Simulation summary

CHCHCC* → CCHCC* + H* step on the Si-terminated PtSi(011) slab (axes b < a < c) by r²SCAN+rVV10//rev-vdW-DF2 (remark: the same calculation in rev-vdW-DF2 missed its lab check) => activation energy from the adsorbed reactant 1.91 eV
amorphous InGaZnO4, H atom (neighbours Zn at 1.71 Å (which has 4 O), In at 2.21 Å (5 O); nearest O at 2.57 and 2.63 Å) with the most spin in its sphere at interstitial H (charge 0; as H on metal; nearest metals Zn at 1.7 Å, In at 2.2 Å, Ga at 2.7 Å, Ga at 3.1 Å and Ga at 3.2 Å) by HSE06 on r²SCAN geometries (remark: a learned potential made the glass; the structure isn't a minimum in HSE06; this form is never the stable one in HSE06) => one-third of the trace of the ¹H hyperfine tensor 816 MHz, ¹H A-tensor principal value (smallest by absolute value) 812 MHz, second-strongest principal hyperfine coupling to the hydrogen-1 nucleus 814 MHz, strongest principal hyperfine coupling to the hydrogen-1 nucleus 820 MHz